First-principles data

* monoclinic zirconium dioxide, Ge_Zr–Ga_Zr complex, net charge -3 e: r2SCAN (remark: such values missed their lab check) initial-state chemical shift of the oxygen 1s binding energy, referenced to the perfect lattice, for the atom with the higher value of 2 distinct kinds lying 3.1 Å from the centre of the defect -0.52 eV, initial-state O 1s core-level binding energy shift relative to the pristine crystal for an atom 3.3 Å from the defect center -0.94 eV, initial-state O 1s core-level binding energy shift relative to the pristine crystal for an atom 3.4 Å from the defect center -1.14 eV, initial-state O 1s core-level binding energy shift relative to the pristine crystal for an atom 3.8 Å from the defect center -0.47 eV, initial-state O 1s ΔBE referenced to the defect-free host (1 atom, distance to defect center 3.9 Å, algebraic minimum over 2 nonequivalent sites at that distance) -0.63 eV, initial-state chemical shift of the oxygen 1s binding energy, referenced to the perfect lattice, for the atom with the higher value of 2 distinct kinds lying 3.9 Å from the centre of the defect -0.43 eV
* indium gallium zinc oxide [R3m], P_O defect, 1 × 10²⁰ cm⁻³ defects in charge state +1, phosphorus relaxed away from the oxygen site surrounded by 3 Ga and 1 Zn, ordered structural model, phonon scattering by carriers ignored: HSE06 (partly with r²SCAN force constants) + T-matrix and Boltzmann transport (remark: the same calculation in r2SCAN missed its lab check on dopants that give free carriers; the real, disordered material conducts heat much less well) avg. phonon-defect scattering rate (ΔM only, f = 1.5 THz) 0.022 ns⁻¹